Calculated properties

surface-bound Ta(CH₃)₂ on aluminum-terminated Al₃Ta(110) was studied in r²SCAN+rVV10//rev-vdW-DF2 (remark: the same calculation in rev-vdW-DF2 missed its lab check), where its reaction energy of formation from solid tantalum, gaseous CH₄ and gaseous H₂ equals 1.92 eV. I atom transfer from adsorbed Al(C₂H₅)₃I to the Al-terminated Al₃Ti(110) surface, leaving Al(C₂H₅)₃* was studied in r²SCAN+rVV10//rev-vdW-DF2 (remark: the same calculation in rev-vdW-DF2 missed its lab check; only an estimate, as no saddle converged; a reactant or product has no intact minimum), where its reaction barrier measured from the adsorbed reactant equals 0.41 eV. Mg_Si-Ti_Si in β-silicon nitride (charge -2, C1 symmetry, local vibrational mode: the highest of 4, mostly of atoms other than the defect's Mg) was studied in HSE06 at r²SCAN's lattice, where its harmonic frequency equals 1210 cm-1. Within r²SCAN-D4//ωB97X-D3(BJ), gaseous SeI3 (name: selenium triiodide) (remark: not checked against measurements; probably a little low, as the bonds to iodine come out too short) is found to have a vertical electron affinity EA_v of 2.89 eV and a first VDE of the corresponding monoanion of 3.71 eV. WO3 adsorbed on W(110) was studied in detailed balance with unit sticking on r²SCAN+rVV10//rev-vdW-DF2 (remark: the same calculation in rev-vdW-DF2 missed its lab check on binding energies), where its log₁₀ of the desorption rate coefficient in s⁻¹ at 200 °C equals -52.9, its log₁₀ of the desorption rate coefficient in s⁻¹ at 300 °C equals -40.7 and its log₁₀ of the desorption rate coefficient in s⁻¹ at 400 °C equals -32.1. The reaction O-H* + MoF6 → O-MoF5* + HF (first ligand exchange) on hydroxylated monoclinic-phase HfO₂ (1̄11), OH site density 2.3 per nm² terminal plus 2.3 per nm² bridging (cell cross-section 1.31 nm² parallel to the surface) was studied in HSE06-D3(BJ)//r²SCAN+rVV10 (remark: not checked against measurements; other bonds change too), where its pre-reaction adsorption energy, negative when bound equals -2.60 eV, its energy change on going from the separated reactants to the separated products equals -2.91 eV and its energy of the adsorbed products relative to the separated reactants, before desorption equals -2.50 eV. An O atom (bonded to 1 In and 3 Ga at 1.86 to 2.28 Å) in amorphous In-Ga oxide (In:Ga = 1:2) (defect-free, quenched sample 1) was studied in LAK on r²SCAN geometries (remark: such values missed their lab check; a learned potential made the glass), where its ¹⁷O C_Q equals -3.58 MHz. An O atom (bonded to 3 In and 1 Zn; 3.72 Å from the defect) at an O vacancy (charge +2; the missing O was bonded to 2 In, 1 Ga and 1 Zn; nearest metals In at 2.0 Å, Zn at 2.3 Å, Ga at 2.3 Å, In at 2.7 Å and In at 3.4 Å) in a-InGaZnO (In:Ga:Zn = 4:2:3) was studied in r2SCAN (remark: such values missed their lab check; a learned potential made the glass; the structure isn't a minimum in HSE06; the sign means little, as η is near 1), where its ¹⁷O C_Q equals 1.74 MHz and its quadrupolar asymmetry equals 0.92. Within rev-vdW-DF2, the F_Ta defect 0.8 Å beneath the Si-terminated (101̄2) surface of TaSi₂ (F does not stay on-site when relaxed) (remark: metastable, as the impurity lies lower away from the site) is found to have a h_F above the clean-surface top atomic plane of -0.30 Å, a Δr(F) relative to the lattice site of 1.66 Å, a distance from the fluorine atom to its nearest silicon neighbor of 1.68 Å, a net Bader charge of F of -0.88 e and a maximum host-atom displacement of 1.02 Å. the process e⁻ + Ge(OH)₂ → Ge(OH) + OH⁻ (dissociative attachment, gas phase) was studied in ωB97M-V//ωB97X-D3(BJ) (remark: not checked against measurements), where its 0 K thermochemical limit for the reaction equals 2.81 eV. Within CCSD(T)//PBE0-D3(BJ), the gas-phase reaction AlCl(NH2)2 → AlCl(NH2) + NH2 (remark: not checked against measurements) is found to have a bond strength as the dissociation enthalpy at T = 298 K of 447.0 kJ/mol. A Ga atom (bonded to 4 O; 2.57 Å from the defect) at an O vacancy holding one H (charge -1; as H on metal; the missing O was bonded to 1 In and 2 Ga; nearest metals Ga at 1.6 Å, In at 2.3 Å, Ga at 2.6 Å, Zn at 3.5 Å and Ga at 3.5 Å) in amorphous InGaZnO4 of low density (5.53 g/cm³) was studied in r2SCAN (remark: not checked against measurements; a learned potential made the glass; metals trap two of the electrons, and in HSE06 such forms are almost never as stable as charge +1; includes a lasting rearrangement of the glass; without the cell's charged background, about 0.2 eV higher per unit of positive charge; with the core hole its sign may differ), where its initial-state Ga 1s core-level shift (CLS) from the mean Ga binding energy in the defect-free film equals 0.03 eV and its initial-state contribution to the Ga 1s binding energy shift, referenced to the same atom with no defect present equals 0.10 eV.